Computed values

crystal & space group & system & method & result \\
\hline
Cd3Zn2S3Te2 & I-4m2 & - & DFT-PBEsol & elastic Debye temperature 218.0 K \\
ScRuIn & P-62m & (10-10) surface, 10.9 Å film & DFT-HSE06 & calculated band gap 0.00 eV \\